{"compound": "clean Ru(0001) surface", "system": "surface Ru atom (bonded to 9 Ru, and to Cl and Ta of the adsorbate; 0.1 Å above the adsorbate-free surface's top heavy atom; one of 2 alike) beside intact adsorbed TaCl5, areal coverage of 0.99 per square nanometer", "method": "r2SCAN+rVV10", "length of the shortest ruthenium–ruthenium bond [angstrom]": 2.64, "maximum Ru–Ru bond length [angstrom]": 2.77, "bond length between surface Ru and adsorbate Cl [angstrom]": 2.44, "bond length between surface Ru and adsorbate Ta [angstrom]": 2.93}